Calculated properties

With BEEF-vdW on rescaled rev-vdW-DF2 geometries, we obtain for interstitial hydrogen beneath the stepped Mo(321) surface (least strongly bound atom of the H adlayer (14.4 nm⁻², 8 per cell), lowest-energy site at a depth of up to 2.15 Å, other adatoms remaining on the surface) (remark: the same calculation in rev-vdW-DF2 missed its lab check on pure metals) an energy relative to adsorbed H of 0.82 eV.
Calculations on interstitially dissolved H in the subsurface region of RhAl(110) terminated by Al and Rh (weakest-bound H at 10.6 atoms/nm² (8/cell), most stable site at 2.15–4.3 Å depth, others still adsorbed) with r2SCAN+rVV10 on rescaled rev-vdW-DF2 geometries (remark: the same calculation in rev-vdW-DF2 missed its lab check on pure metals) yield an energy relative to adsorbed H of 1.52 eV.
Calculations on interstitial H in the Ir(100) subsurface (areal hydrogen concentration 1.7 nm⁻², lowest-energy configuration with the atom in the first 2.15 Å below the surface) with rev-vdW-DF2 (remark: this method missed its lab check on pure metals; the real surface reconstructs, unlike this one; reference state: not fully relaxed) yield an energy relative to adsorbed H of 1.75 eV.
With r2SCAN+rVV10 on rescaled rev-vdW-DF2 geometries, we obtain for interstitially dissolved H in the subsurface region of CoSi(100) terminated by Co and Si (least strongly bound atom of the H adlayer (10.3 nm⁻², 8 per cell), lowest-energy site at a depth of up to 2.15 Å, other adatoms remaining on the surface) (remark: the same calculation in rev-vdW-DF2 missed its lab check on pure metals; the slab may have a lower magnetic state; metastable, as a structure with two adatoms bonded lies lower; reference state: metastable, as a structure with two adatoms bonded lies lower) an energy relative to adsorbed H of 1.08 eV.
With rev-vdW-DF2, we obtain for subsurface interstitial H under the Ru/Si-terminated CsCl-type RuSi(110) surface (the most weakly bound atom of an adsorbed layer of 9.6 H atoms/nm² (7 per cell), with the others left on the surface, most stable site 2.15 to 4.3 Å deep) (remark: this method missed its lab check on pure metals) an energy relative to adsorbed H of 1.67 eV.